Computed values

crystal & symmetry & theory & result \\
\hline
orthorhombic SrZn₃ & Pnma & DFT-r2SCAN & mean Bader basin volume (Sr) 20.1 Å³; mean Bader basin volume (Zn) 22.4 Å³ \\
rhombohedral CaCo₂Si & R-3m & DFT-r2SCAN & mean Bader basin volume (Ca) 15.3 Å³; mean Bader basin volume (Co) 17.4 Å³; mean Bader basin volume (Si) 21.7 Å³ \\
orthorhombic RhPdPt₄ & Fddd & DFT-r2SCAN & mean Bader basin volume (Rh) 13.6 Å³; mean Bader basin volume (Pd) 13.6 Å³; mean Bader basin volume (Pt) 15.7 Å³ \\
orthorhombic As₃P & Cmcm & DFT-r2SCAN & mean Bader basin volume (As) 21.0 Å³; mean Bader basin volume (P) 20.6 Å³ \\